Computed values

| formula | symmetry | theory | result |
|---|---|---|---|
| AuPd3P8 | #148 | r²SCAN | reflectance at a wavelength of 450 nm 55 %; reflectance at a wavelength of 550 nm 54 %; reflectance at a wavelength of 633 nm 51 %; reflectance at a wavelength of 650 nm 51 % |
| V2PbO6 | #62 | r²SCAN | K/μ 2.15; vl 4.75 km s⁻¹; shear sound velocity 2.54 km s⁻¹; mean sound velocity vm 2.84 km s⁻¹; Debye temperature θD 363 K; κL,min 1.0 W/m·K |